Calculated properties

HfO2 [No. 29] was studied in DFT-r2SCAN, where its linear thermal expansion coefficient αa at room temperature equals 8.7 ppm/K, its αb (300 K) equals 5.5 ppm/K and its αc(300 K) equals 6.5 ppm/K. Measurements on HfO2 (phase not stated) find a linear thermal expansion coefficient of 6.8 10⁻⁶/K and a linear thermal expansion coefficient of 6.5 10⁻⁶/K.